At the GGA-PBE level, a (010) film of TiSi (about 7 Å thick, with Al for the outermost Si) shows a work function of 4.25 eV. At the GGA-PBEsol level, PtCoO2 delafossite shows a formation energy of -0.93 eV/atom. At the BLYP level, the (10-10) surface of HfTi2N3 (P-3m1) (7.9 Å thick film) shows a density of states within about 0.2 eV of the Fermi level of 0.513 states/eV per atom. At the GGA-PBEsol level, a slab model of the (110) surface of tungsten disilicide (≈11-Å-thick layer) shows a calculated band gap of 0.00 eV. At the GGA-PBEsol level, the (11-20) surface of Ti3NbCN3 (R3m) (7.6 Å thick film) shows a density of states within about 0.2 eV of the Fermi level of 0.498 states/eV per atom. According to GGA-PBE, a neutral N vacancy (4-fold site) in CdSiN2 (R3m) (28-atom cell) has a net spin moment of the cell of 0.998 μB and a largest spin moment on one atom of 0.087 μB. According to PET-OMat-S (machine-learned potential), Fe2CoO3 (I4/mmm) has a volume of 10.4 Å³/atom. According to LDA, W substituting for Mo in TiMoN2 (P63/mmc) (1 in 8) (remark: doubtful: it includes the strain energy of another functional's geometry) has a substitution energy of 0.24 eV. At the r²SCAN+D3(BJ) level, ordered Hf0.75Zr0.25Te0.75S0.5Se0.75 (Cm) shows a density of 6.736 g/cm³, a mean distance to the nearest neighbour of 2.656 Å, a lattice constant a of 26.34 Å, a lattice constant b of 3.807 Å, a lattice constant c of 6.572 Å and a β of the conventional cell of 101.3 °. At the r²SCAN level, C40 CrSi2 (P6222) shows a calculated smallest direct gap of 0.755 eV. In the lab, it shows a smallest direct gap of 0.67 eV (optical absorption). At the GGA-PBEsol level, Ba2TiSnO6 (P4/mmm) shows a volume of 13.3 Å³/atom. According to PBE0@PBE, ordered In0.8Ga0.2P (Imm2) has a calculated smallest direct gap of 2.092 eV. Experiment gives In0.8Ga0.2P (alloy, F-43m) a band gap of 1.54 eV (single crystal, 300 K, direct, absorption).